| crystal | theory | remark | energy change of the surface reaction, each species adsorbed on its own [eV] |
|---|---|---|---|
| surface step N2H4* + O* → NH2NH* + OH* on the (321) face of molybdenum | RPBE//rev-vdW-DF2 | not checked against measurements | -0.37 |
| reaction Mo(CH3C(CH2)(CH3)N)* → Mo* + CH3C(CH2)(CH3)N* on Mo/N-terminated β-Mo2N(001) | r2SCAN+rVV10//rev-vdW-DF2 | this method puts whole depositions too far uphill | 0.43 |